{"formula": "MgPd5Te", "sg": "P4/mmm", "xc": "PBEsol", "lowest zone-centre optic mode frequency (negative when imaginary) [cm-1]": 94.94, "ρab (phonon-limited, 300 K) [μΩ·cm]": 22.28, "c-axis ρe-ph at room temperature [μΩ·cm]": 12.29, "total EPC strength λ": 0.143, "electron mean free path (EMFP) at room temperature [nm]": 18.30}
{"formula": "MgIn2GeO6", "sg": "R-3", "case": "on the lattice of MgLa2GeO6", "xc": "HSE06", "calculated min. direct gap [eV]": 3.282}
{"formula": "Al3PSb2", "sg": "P3m1", "case": "-1.6% uniaxial strain along [0001]", "xc": "r²SCAN", "calculated min. direct gap [eV]": 0.662}
{"formula": "Na2TlPO4", "sg": "I-42m", "xc": "AM05", "C33 [GPa]": 49.73, "C44 [GPa]": 7.94, "Poisson's ratio (Hill)": 0.374, "polycrystalline longitudinal sound velocity [km s⁻¹]": 3.744, "transverse acoustic velocity vT in polycrystalline form [km s⁻¹]": 1.680, "elastic-constant Debye temperature TD [K]": 230.3}